compound & space group & theory & remark & ΔH_mix relative to TiSi₃O₈ (P3m1) and TiSn₃O₈ (P3m1) [meV per atom] \\
\hline
TiSn2SiO8 & P3m1 & rigid-ion Morse (force field) & doubtful: the cell and its end members may not have kept one structure & 6.250 \\